First-principles data

Calculations on Al₄Zn (No. 87) with r2SCAN meta-GGA yield a colour CIELAB (L*) of 95, a colour CIELAB (a*) of -1, a colour CIELAB (b*) of -1 and a colour CIELAB (C*) of 2.

With r2SCAN meta-GGA, we obtain for Ca₂Pd₃RhSb₄ (No. 115) a volume of 22.4 Å³/atom.

Calculations on Ni₁₀Zr₇ (No. 64) with r2SCAN meta-GGA yield a wavelength (dip in reflectance) of 410 nm and a reflectance (dip in reflectance) of 48 %.

Calculations on RaLu2F8 (C2/m) with HSE06 hybrid DFT yield a theoretical least direct gap of 9.35 eV, a theoretical band gap with spin-orbit coupling of 9.17 eV and a theoretical least direct gap with spin-orbit coupling of 9.33 eV.

Calculations on Co₂PtRb₂S₄ (No. 69) with r2SCAN meta-GGA yield an electron mass (along a) of 0.99 m_e, an electron mass (along c) of 1.4 m_e and an electron mass (along b) of 5.2 m_e.

Calculations on C₁₆H₂₄Br₂O₈ (No. 2) with r2SCAN+rVV10 yield a distance to the next valence band of 0.87 eV.

Calculations on ordered KBr₀.₂Cl₀.₈ (No. 12) with r2SCAN+rVV10 shifted to the HSE06 gap yield an onset of direct absorption at 1 per μm of 6.23 eV, a theoretical onset above band gap of 0.17 eV, an onset of direct absorption at 10 per μm of 7.08 eV, a direct absorption at 589 nm of 0.00 per μm and an efficiency of an ideal solar cell 0.5 μm thick by direct absorption of 0.0 %.

With r2SCAN meta-GGA, we obtain for Hf₂InNZr (No. 123) a mean interband ε2 from 800 to 2500 nm of 32.

Calculations on BaPd2In2 (I4/mmm) with r2SCAN meta-GGA yield a field gradient Vzz (Ba) of -7.47 ×10²¹ V/m², a field gradient's asymmetry (Ba) of 0.00, a quadrupole coupling size (Ba) of 42.6 MHz, a highest NQR line (Ba) of 21.3 MHz, a field gradient Vzz (Pd) of 7.19 ×10²¹ V/m² and a field gradient's asymmetry (Pd) of 0.00.

Calculations on scheelite ErF₄Li with HSE06 hybrid DFT (remark: 4f levels left out) yield a theoretical band gap of 10.30 eV.

Calculations on La2MgRh3Sb4 (P-4m2) with r2SCAN meta-GGA yield an interband ε2 (0.5 eV) of 45, an interband ε2 (0.75 eV) of 23, an interband ε2 (1 eV) of 22, an interband ε2 (1.25 eV) of 15, an interband ε2 (1.5 eV) of 14 and an interband ε2 (2 eV) of 12.

With r2SCAN+rVV10, we obtain for As₅N₂Sr₁₂ (No. 12) a states at the Fermi level per eV per atom of its element (Sr 4d) of 0.22, a states at the Fermi level per eV per atom of its element (As 4s) of 0.017, a states at the Fermi level per eV per atom of its element (As 4p) of 0.081 and a states at the Fermi level per eV per atom of its element (N 2p) of 0.037.

Calculations on BaFe₂O₈P₂ (No. 1) with r2SCAN+U yield a gap slope with pressure of -11.2 meV/GPa, a theoretical gap slope with log volume of 0.74 eV, a theoretical least direct gap slope with log volume of 0.74 eV, a log moment slope with log volume of 0.01 and a hydrostatic bulk modulus of 65.8 GPa.

Calculations on Ir₂La₂Mg (No. 15) with r2SCAN meta-GGA yield an elastic constant (C11) of 122 GPa, an elastic constant (C12) of 55.8 GPa, an elastic constant (C13) of 65.0 GPa, an elastic constant (C22) of 116 GPa, an elastic constant (C23) of 75.1 GPa and an elastic constant (C33) of 123 GPa.

Calculations on C₄Ca₂LaRu (No. 12) with r2SCAN meta-GGA yield an energy of formation of -0.22 eV/atom.

Calculations on Gd₃O₁₂Y₅ (No. 1) with r2SCAN meta-GGA yield a bulk modulus of 146 GPa.